Task: estimate the SevenNet-l3i5 (machine-learned potential) result for RbBiIn2Cl6 (No. 146) (remark: without LO-TO splitting).
Answer: top optical phonon 230 cm⁻¹

Q: What does PET-OMat-S (machine-learned potential) give for La4SiSeS2 (No. 10) (remark: without LO-TO splitting)?
A: The top optical phonon is 270 cm⁻¹.

Task: estimate the DFT (PBEsol) result for MgPbZnSnTe4 (No. 10) (on the lattice of MgPbCdSnTe4) (remark: without LO-TO splitting).
Answer: top optical phonon 178 cm⁻¹

Task: estimate the r2SCAN meta-GGA result for Fr2LiTl3Cl6 (No. 38) (remark: without LO-TO splitting).
Answer: top optical phonon 408 cm⁻¹

Q: What does DFT (PBEsol) give for WIn2AsO8 (Cmmm) (on the lattice of WIn2SbO8) (remark: without LO-TO splitting)?
A: The top optical phonon is 771 cm⁻¹.

Q: What does rVV10 give for Mo4Se3 (No. 166) (remark: without LO-TO splitting)?
A: The top optical phonon is 327 cm⁻¹.

Task: estimate the rVV10 result for TiNbSe4 (P2/m) (-2% biaxial strain in the (001) plane) (remark: without LO-TO splitting).
Answer: top optical phonon 299 cm⁻¹

Q: What does DFT (PBEsol) give for Mo3CuAl4 (No. 123) (remark: without LO-TO splitting)?
A: The top optical phonon is 368 cm⁻¹.

Task: estimate the r2SCAN meta-GGA result for LiAlSiSe4 (No. 82) (remark: without LO-TO splitting).
Answer: top optical phonon 418 cm⁻¹

Task: estimate the DFT (PBEsol) result for EuAl2GaSi (No. 107) (remark: without LO-TO splitting).
Answer: top optical phonon 339 cm⁻¹

Task: estimate the SevenNet-0 (machine-learned potential) result for MgTiIrZn (No. 216) (remark: without LO-TO splitting).
Answer: top optical phonon 247 cm⁻¹

Q: What does DFT (PBEsol) give for MgCu2SnSSe3 (No. 8) (remark: without LO-TO splitting)?
A: The top optical phonon is 331 cm⁻¹.

Q: What does DFT (PBEsol) give for ordered ZnYCuAs1.5P0.5 (No. 8) (+2% biaxial strain in the (001) plane) (remark: without LO-TO splitting)?
A: The top optical phonon is 291 cm⁻¹.

Task: estimate the DFT (PBEsol) result for Ag2ZnPbTe4 (No. 121) (at 3 GPa) (remark: without LO-TO splitting).
Answer: top optical phonon 205 cm⁻¹

Task: estimate the DFT (PBEsol) result for Sc2ZrAlC (No. 123) (remark: without LO-TO splitting).
Answer: top optical phonon 575 cm⁻¹

Task: estimate the SevenNet-l3i5 (machine-learned potential) result for Y6TeO12 (No. 148) (remark: without LO-TO splitting).
Answer: top optical phonon 652 cm⁻¹

Q: What does DFT (PBEsol) give for Cd2Fe3Si (No. 166) (remark: without LO-TO splitting)?
A: The top optical phonon is 416 cm⁻¹.

Task: estimate the DFT (PBEsol) result for Nb4AuZnC2 (No. 187) (remark: without LO-TO splitting).
Answer: top optical phonon 665 cm⁻¹

Q: What does HSE06 hybrid DFT give for MgCd2S2Te (No. 156) (at 1.5 GPa) (remark: without LO-TO splitting)?
A: The top optical phonon is 313 cm⁻¹.

Task: estimate the r2SCAN meta-GGA result for RuB (No. 194) (remark: without LO-TO splitting).
Answer: top optical phonon 550 cm⁻¹

Q: What does DFT (PBEsol) give for ordered Cs0.5RbNa1.5P (No. 166) (on the lattice of CsRb2Na3As2) (remark: without LO-TO splitting)?
A: The top optical phonon is 283 cm⁻¹.

Task: estimate the HSE06 hybrid DFT result for KScMnCl6 (P312) (remark: without LO-TO splitting).
Answer: top optical phonon 315 cm⁻¹

Task: estimate the SG4 result for VSb2 (I4/mcm) (remark: without LO-TO splitting).
Answer: top optical phonon 246 cm⁻¹

Task: estimate the DFT (PBEsol) result for Ga2SbTe4 (No. 87) (remark: without LO-TO splitting).
Answer: top optical phonon 218 cm⁻¹